Computed values

| crystal | symmetry | functional | magnetic moment [μB per atom] |
|---|---|---|---|
| BaLaSr14 | P4/mmm | DFT-r2SCAN | 0.0 |
| Cr2Cs3H9 | P63/mmc | DFT-r2SCAN | 0.0 |
| CoF6Na2Zn | P21/c | r²SCAN+U | 0.0 |
| NpPb2Te6Tl3 | C2/m | r²SCAN+rVV10 | 0.3 |
| MgTa2Co2 | P4/mbm | DFT-r2SCAN | 0.0 |
| B2Fe5VZr2 | P4/mbm | DFT-r2SCAN | 0.0 |
| AgCl6Hf | C2/m | r²SCAN+rVV10 | 0.0 |
| Fe5TiV4 | P4/mmm | DFT-r2SCAN | 0.4 |
| Ir3K2O9 | I23 | DFT-r2SCAN | 0.0 |
| I8NpZn2 | C2/m | r²SCAN+rVV10 | 0.0 |
| BaNbO5Sr2 | Immm | DFT-r2SCAN | 0.0 |
| Li12PuN6 | R-3 | DFT-r2SCAN | 0.0 |
| Fe3MnO24P6V2 | P1 | r²SCAN+U | 0.0 |
| CrO8VY2 | F222 | r²SCAN+U | 0.1 |
| Y5Ga2Bi2 | Cmce | r²SCAN+rVV10 | 0.1 |
| NbVNi3 | Cmcm | DFT-r2SCAN | 0.0 |